formula	system	method	remark	log10 of the reactive sticking probability at 300 °C, assuming no blocking by the layer
the reaction N2H4* → 2 NH2* on Ru(0001) precovered with 1.3 PhEt per nm²	1.59 nm² cell, PhEt: ethylbenzene	harmonic transition-state theory on optB88-vdW//rev-vdW-DF2	the same calculation in rev-vdW-DF2 missed its lab check on clean surfaces' barriers; any barrier to entering the layer is left out	0.0
CH3OH* → CH2OH* + H* on Mo(110) precovered with 6.2 Br/nm²	cell cross-section 1.12 nm^2	harmonic transition-state theory on rev-vdW-DF2	this method missed its lab check on clean surfaces' barriers; any barrier to entering the layer is left out	-5.5
C2H2* → 2 CH* on CHC-precovered Rh(111) (3.0 CHC/nm²)	cell cross-section 1.01 nm^2	harmonic transition-state theory on r2SCAN+rVV10//rev-vdW-DF2	the same calculation in rev-vdW-DF2 missed its lab check on clean surfaces' barriers; any barrier to entering the layer is left out; the slab's lower magnetic state isn't used	0.0